Calculated properties

gas-phase dissociative ionization e⁻ + MeNHNH2 → CH3NNH2 + H⁺ + 2 e⁻, parent molecule: methylhydrazine by ωB97M-V//ωB97X-D3(BJ) -> thermochemical threshold E_th(0 K) 16.74 eV